First-principles data

DFT-PBEsol predicts that Rh2SrB2N [I4/mmm] has a density of states within about 0.2 eV of the Fermi energy of 0.262 states/eV per atom, an isotropic shear modulus μ (Hill approximation) of 76.32 GPa, an E_Hill of 202.1 GPa, an elastic stiffness constant C11 of 248.8 GPa, an elastic stiffness constant C12 of 183.7 GPa and an elastic stiffness constant C13 of 130.2 GPa.
r²SCAN+SOC gives Pt3Nb [Pm-3m] ((001) in-plane biaxial strain of -0.5%) a density of states within about 0.2 eV of the Fermi energy of 1.281 states/eV per atom, an avg. Fermi velocity vF of 2.306 10⁵ m/s, an E_strained − E_unstrained of 0.755 meV/atom and an avg. in-plane stress (+ = tension) of -1.589 GPa.
DFT-r2SCAN gives Nb4C2SeSTe2 [Cm] ((100) in-plane biaxial strain of +1.5%) a density of states within about 0.2 eV of the Fermi energy of 0.180 states/eV per atom.
HSEsol predicts that MnNb3Ta2 [R-3m] has a density of states within about 0.2 eV of the Fermi energy of 0.356 states/eV per atom.
DFT-PBEsol predicts that Ag3CaSr2 [P4/mmm] has a density of states within about 0.2 eV of the Fermi energy of 0.754 states/eV per atom, an isotropic shear modulus μ (Hill approximation) of 15.12 GPa, an E_Hill of 39.64 GPa, an elastic stiffness constant C11 of 49.77 GPa, an elastic stiffness constant C12 of 25.41 GPa and an elastic stiffness constant C13 of 28.34 GPa.
DFT (LDA) predicts that AlPt2V [Fm-3m] has a density of states within about 0.2 eV of the Fermi energy of 1.224 states/eV per atom, an avg. Fermi velocity vF of 2.577 10⁵ m/s, a spin polarization P close to the Fermi level of 48.13 % and a maximum local spin moment of 1.307 Bohr magnetons.
optB86b-vdW predicts that Ni4ZnSb [C2/m] has a density of states within about 0.2 eV of the Fermi energy of 0.660 states/eV per atom.
r²SCAN+SOC predicts that Zn6CuPd2 [P-62m] has a density of states within about 0.2 eV of the Fermi energy of 0.246 states/eV per atom.
DFT-HSE06 predicts that Cu3Ag2Ir [P2/m] has a density of states within about 0.2 eV of the Fermi energy of 0.392 states/eV per atom.
DFT-r2SCAN predicts that SnIn3 [Pm-3m] (remark: doubtful) has a density of states within about 0.2 eV of the Fermi energy of 0.419 states/eV per atom.
DFT-HSE06 gives YLa2Ge [P4/mmm] a density of states within about 0.2 eV of the Fermi energy of 0.839 states/eV per atom, an avg. Fermi velocity vF of 4.113 10⁵ m/s, an isotropic shear modulus μ (Hill approximation) of 29.85 GPa, an E_Hill of 73.93 GPa, an elastic stiffness constant C11 of 82.67 GPa and an elastic stiffness constant C12 of 21.09 GPa.
TM predicts that CoNbTiSi2 [I-4m2] (at p = 2.5 GPa) has a density of states within about 0.2 eV of the Fermi energy of 0.724 states/eV per atom, a spin polarization P close to the Fermi level of 6.58 % and a maximum local spin moment of 1.232 Bohr magnetons.
DFT-PBEsol gives YBa [P-6m2] a density of states within about 0.2 eV of the Fermi energy of 1.686 states/eV per atom, an avg. Fermi velocity vF of 2.278 10⁵ m/s, a Drude plasma energy ħω_p averaged over directions of 3.059 eV, an ab-plane unscreened plasma frequency of 3.262 eV, a c-axis Drude plasma frequency of 2.605 eV and a direction-averaged ρλ of 15.19 10⁻¹⁶ Ω m².
DFT-r2SCAN predicts that Si7C [Pm] has a density of states within about 0.2 eV of the Fermi energy of 0.052 states/eV per atom.
DFT-PBEsol predicts that Co3Si [P6_3/mmc] (+2.4% axial strain in the [0001] direction) has a density of states within about 0.2 eV of the Fermi energy of 1.147 states/eV per atom, an E_strained − E_unstrained of 7.814 meV/atom and a longitudinal stress in uniaxial tension (+) or compression (−) of 10.19 GPa.
DFT-r2SCAN gives Au4V [I4/mmm] a density of states within about 0.2 eV of the Fermi energy of 0.618 states/eV per atom.